Simulation summary

When K2P4S11 [C2, #5] is calculated with r2SCAN+rVV10, the net magnetization is 0.0 μ_B/atom.

When cobalt monoboride (CoB) [Cmcm, #63] is calculated with PBE, the ΔH_f is -0.4 eV per atom.